First-principles data

1. Fe2 Pd5 (C2/c, #15), (001)-oriented surface, 3.5 Å thick film: DFT-HSE06 DOS near E_F (about ±0.2 eV) 0.276 states/eV per atom
2. Hf3 Mn2 Pd1 (P4/mmm, #123): MS-B86bl DOS near E_F (about ±0.2 eV) 0.302 states/eV per atom
3. Cu3Sn (P63/mmc), (10-10) surface, 9.5 Å film: DFT-PBEsol (remark: doubtful) DOS near E_F (about ±0.2 eV) 0.363 states/eV per atom
4. Ir1 Rh2 Zn1 (I-4m2, #119): DFT-r2SCAN DOS near E_F (about ±0.2 eV) 0.650 states/eV per atom, mean Fermi velocity ⟨v_F⟩ 3.723 10⁵ m/s
5. Co3Si (Pmmn), (100) surface, 7.9 Å film: DFT-HSE06 DOS near E_F (about ±0.2 eV) 0.182 states/eV per atom, spin polarization P close to the Fermi level 45.93 %, highest spin moment of any atom 1.931 μB
6. Al3 Cu1 (R-3m, #166), (11-20)-oriented surface, 5.6 Å thick film: DFT-HSE06 (remark: doubtful) DOS near E_F (about ±0.2 eV) 0.252 states/eV per atom
7. Co3 Fe2 (R-3m, #166): optPBE-vdW (remark: not the ground state) DOS near E_F (about ±0.2 eV) 1.357 states/eV per atom, spin polarization P close to the Fermi level -12.73 %, highest spin moment of any atom 1.842 μB
8. Mo2 Ta1 W1 (P4/mmm, #123): DFT-r2SCAN DOS near E_F (about ±0.2 eV) 0.449 states/eV per atom, mean Fermi velocity ⟨v_F⟩ 7.256 10⁵ m/s
9. In3 Ir1 (Pnma, #62), (110)-oriented surface, 13.9 Å thick film: r²SCAN+SOC DOS near E_F (about ±0.2 eV) 0.365 states/eV per atom
10. Ag1 Cu7 (P4/mmm, #123), (110)-oriented surface, 5.5 Å thick film: r²SCAN+D3(BJ) (remark: doubtful) DOS near E_F (about ±0.2 eV) 0.301 states/eV per atom
11. Ti4CSb2 (I4/mmm), (001) surface, 21.0 Å film: DFT-PBEsol DOS near E_F (about ±0.2 eV) 0.945 states/eV per atom
12. Ba1 Rh2 Zn2 (I4/mmm, #139), (100)-oriented surface, 9.0 Å thick film: vdW-DF3-opt2 DOS near E_F (about ±0.2 eV) 0.637 states/eV per atom
13. Bi1 La1 Y1 (P4/nmm, #129), (100)-oriented surface, 11.5 Å thick film: r²SCAN+SOC DOS near E_F (about ±0.2 eV) 1.177 states/eV per atom
14. Mo1 Pt1 (Pmma, #51), (110)-oriented surface, 5.8 Å thick film: DFT-HSE06 DOS near E_F (about ±0.2 eV) 0.740 states/eV per atom
15. Ca1 La2 Mg1 (P4mm, #99), (110)-oriented surface, 13.0 Å thick film: DFT-HSE06 DOS near E_F (about ±0.2 eV) 0.941 states/eV per atom
16. CrWN2 (R3m), (11-20) surface, 4.3 Å film: DFT-HSE06 (remark: not the ground state) DOS near E_F (about ±0.2 eV) 0.287 states/eV per atom, spin polarization P close to the Fermi level 51.27 %, highest spin moment of any atom 3.139 μB
17. Hf2Au3, (110) film, about 7 Å thick, with Hg for the outermost Au: DFT-HSE06 DOS near E_F (about ±0.2 eV) 0.840 states/eV per atom
18. Fe4 Ni1 Pt3 (P4/mmm, #123), (110)-oriented surface, 3.8 Å thick film: DFT (LDA) DOS near E_F (about ±0.2 eV) 1.023 states/eV per atom, spin polarization P close to the Fermi level -56.92 %, highest spin moment of any atom 3.110 μB
19. Cu1 O2 Sr1, (100)-oriented slab, ~9 Å thick, outermost Cu replaced by Ni: DFT-r2SCAN DOS near E_F (about ±0.2 eV) 0.232 states/eV per atom, spin polarization P close to the Fermi level 18.42 %, highest spin moment of any atom 1.329 μB
20. Ag1 Sc1 Y2 (P4/mmm, #123), (110)-oriented surface, 7.4 Å thick film: HISS DOS near E_F (about ±0.2 eV) 1.115 states/eV per atom
21. Al2 Mo1 Ti3 (P-3m1, #164): DFT-r2SCAN DOS near E_F (about ±0.2 eV) 0.395 states/eV per atom
22. Al3 Ga8 (C2/m, #12), (100)-oriented surface, 8.5 Å thick film: DFT (LDA) (remark: doubtful: the cells may differ in a second way, such as a distortion that only some of them made, so their differences needn't come from the stated change) DOS near E_F (about ±0.2 eV) 0.343 states/eV per atom
23. Fe (P6/mmm), (10-10) surface, 4.5 Å film: DFT-PBEsol DOS near E_F (about ±0.2 eV) 1.188 states/eV per atom, spin polarization P close to the Fermi level -32.07 %, highest spin moment of any atom 2.780 μB
24. Zr2ZnAl (Amm2), (010) surface, 6.7 Å film: DFT-PBEsol DOS near E_F (about ±0.2 eV) 1.005 states/eV per atom
25. Cu2Si (P-62m), (10-10) surface, 9.9 Å film: DFT-PBEsol DOS near E_F (about ±0.2 eV) 0.308 states/eV per atom
26. Mo2 V1 (Cmcm, #63), (010)-oriented surface, 6.5 Å thick film: r²SCAN+D3(BJ) (remark: doubtful: the k-mesh, or the interpolation on it, may be too coarse) DOS near E_F (about ±0.2 eV) 1.053 states/eV per atom
27. TiMnFeCo (F-43m): vdW-DF-C09 DOS near E_F (about ±0.2 eV) 0.724 states/eV per atom, mean Fermi velocity ⟨v_F⟩ 1.668 10⁵ m/s, spin polarization P close to the Fermi level 56.80 %, highest spin moment of any atom 2.522 μB
28. Nb8 Ta1 Ti2 (C2/m, #12), (100)-oriented surface, 11.6 Å thick film: HISS DOS near E_F (about ±0.2 eV) 0.922 states/eV per atom
29. Ag1 Hf1 Pd2 (P4/mmm, #123), (110)-oriented surface, 7.2 Å thick film: DFT (LDA) (remark: doubtful) DOS near E_F (about ±0.2 eV) 0.435 states/eV per atom
30. ordered Sr0.5Ca0.5Si2 (I-4m2, #119), (100)-oriented surface, 8.6 Å thick film: r²SCAN+SOC DOS near E_F (about ±0.2 eV) 0.326 states/eV per atom
31. Al2 La2 Pd1 (C2/m, #12): DFT-PBEsol DOS near E_F (about ±0.2 eV) 0.772 states/eV per atom, isotropic shear modulus μ (Hill approximation) 22.10 GPa, Young's modulus (Voigt–Reuss–Hill average) 58.88 GPa, Hill-averaged Poisson ratio 0.332, polycrystalline longitudinal elastic wave velocity v_l 3.744 km s⁻¹, v_t (polycrystal) 1.877 km s⁻¹
32. Pd1 Ta3 (Cmmm, #65), (010)-oriented surface, 11.0 Å thick film: r²SCAN+SOC DOS near E_F (about ±0.2 eV) 0.951 states/eV per atom